First-principles data

1. scandium hafnium antimonide ScHf2Sb (space group Cmcm): r2SCAN+rVV10 cell volume per atom 22.7 Å^3/atom
2. copper zinc silicide Cu8Zn2Si (space group C2/m): r2SCAN cell volume per atom 11.8 Å^3/atom
3. Ta5W3 (space group Im-3m), no spin: r2SCAN+rVV10 cell volume per atom 16.9 Å^3/atom
4. zirconium monoboride (space group Cmcm): r2SCAN cell volume per atom 13.5 Å^3/atom
5. Ti6TaRe2 intermetallic (space group C2/m): r2SCAN cell volume per atom 16.4 Å^3/atom
6. tribarium tungstate (space group Fm-3m): r2SCAN cell volume per atom 17.4 Å^3/atom
7. USn2 intermetallic (space group Cmmm): r2SCAN cell volume per atom 26.5 Å^3/atom
8. CrB-type HfAl (space group Cmcm): PBEsol cell volume per atom 18.5 Å^3/atom